DFT results

| Crystal | Case | Functional | Remark | Result |
|---|---|---|---|---|
| reaction Ru(PhEt)* + O* → Ru(cyclo[C(CHCH3)CHCHCHCHCH])* + OH* on Ru(0001) | PhEt: ethylbenzene | harmonic transition-state theory on rev-vdW-DF2 | this method missed its lab check on barriers; an adsorbate's ring lies on the surface, and has nearly left its metal; the barrier may be too low, as DFT didn't follow the whole path | log10 of the backward rate constant in s⁻¹ (300 °C, per site at unit coverages) 2.6 |
| reaction SiH2Cl2* → SiH2Cl* + Cl* on Si-terminated Mo3Si(110) precovered with 3.0 CO per nm² | A = 1.35 nm² | harmonic transition-state theory on RPBE//rev-vdW-DF2 | - | log10 of the backward rate constant in s⁻¹ (300 °C, per site at unit coverages) 10.2; log10 of the reaction probability per collision from the gas (300 °C, if the layer doesn't block it) -2.4 |
| the reaction NiO(iPr-dad)* → NiO* + iPr-dad* on Ni(111) | iPr-dad: 1,4-diisopropyl-1,4-diazabutadiene | harmonic transition-state theory on r2SCAN+rVV10//rev-vdW-DF2 | the same calculation in rev-vdW-DF2 missed its lab check on barriers | log10 of the backward rate constant in s⁻¹ (300 °C, per site at unit coverages) 10.2 |
| reaction CH3C* → CH3* + C* on Al/Cu-terminated θ-CuAl2(101) | - | harmonic transition-state theory on r2SCAN+rVV10//rev-vdW-DF2 | the same calculation in rev-vdW-DF2 missed its lab check on barriers; the surface itself rearranges; a lower minimum than the products' lies just after the saddle | log10 of the backward rate constant in s⁻¹ (300 °C, per site at unit coverages) -1.9 |
| bond scission of adsorbed CH3CH2CH3 that gives CH3CH2CH2* and H* on iridium (100) | - | harmonic transition-state theory on RPBE//rev-vdW-DF2 | - | log10 of the backward rate constant in s⁻¹ (300 °C, per site at unit coverages) 6.8; log10 of the reaction probability per collision from the gas (300 °C) -9.5 |
| fragmentation of surface-bound SiH3SiH2 into SiH3 and SiH2 adsorbates on NiSi(010) (Ni and Si in the terminating layer, unit cell edges b < a < c) | - | harmonic transition-state theory on r2SCAN+rVV10//rev-vdW-DF2 | the same calculation in rev-vdW-DF2 missed its lab check on barriers; a pose with a barely broken bond is lower; further bonds break past the saddle | log10 of the backward rate constant in s⁻¹ (300 °C, per site at unit coverages) 5.7 |
| elementary step H2O* + F* → HF* + OH* on Rh(100) | - | harmonic transition-state theory on RPBE//rev-vdW-DF2 | no saddle was found on the path | log10 of the backward rate constant in s⁻¹ (300 °C, per site at unit coverages) 12.9 |
| reaction NiCl* → Ni* + Cl* on Ni-terminated δ-Ni2Si(100) (axes b < a < c) precovered with 15.3 Si per nm² | A = 1.05 nm² | harmonic transition-state theory on r2SCAN+rVV10//rev-vdW-DF2 | the same calculation in rev-vdW-DF2 missed its lab check on clean surfaces' barriers; the barrier may be far too high, as the path may not begin at the reactant's lowest pose | log10 of the backward rate constant in s⁻¹ (300 °C, per site at unit coverages) 4.6 |
| I2(ads) → 2 I(ads) on mixed-terminated (Al/Ni) NiAl(110) | - | harmonic transition-state theory on optB88-vdW//rev-vdW-DF2 | the same calculation in rev-vdW-DF2 missed its lab check on barriers; no saddle, as the path falls straight to the products; a reactant or product has no intact minimum | log10 of the backward rate constant in s⁻¹ (300 °C, per site at unit coverages) -3.5 |
| the reaction SiH3Cl* → SiH2Cl* + H* on Co/Si-terminated CoSi(100) precovered with 0.6 iPr-dad per nm² | 1.56 nm² cell, iPr-dad: 1,4-diisopropyl-1,4-diazabutadiene | harmonic transition-state theory on rev-vdW-DF2 | this method missed its lab check on clean surfaces' barriers | log10 of the backward rate constant in s⁻¹ (300 °C, per site at unit coverages) 7.6; log10 of the reaction probability per collision from the gas (300 °C, if the layer doesn't block it) 0.0 |
| CH3CH(CH3)O* → CH3CHCH3* + O* on Si/Ti-terminated Ti5Si3(0001) | - | harmonic transition-state theory on r2SCAN+rVV10//rev-vdW-DF2 | the same calculation in rev-vdW-DF2 missed its lab check on barriers; run without spin, with rev-vdW-DF2's change with spin added; the program warned about an electronic state; an adsorbed atom has sunk below the surface | log10 of the backward rate constant in s⁻¹ (300 °C, per site at unit coverages) -13.6 |